First-principles data

formula	system	method	shortest bond from adsorbate F to surface Si [Å]	longest Mo-F bond length within the adsorbate [Å]
MoF6 adsorbed on Si-terminated tetragonal MoSi2(112) precovered with 3.2 N(CH3)2 per nm²	1.24 nm² cell	rev-vdW-DF2	1.72	2.33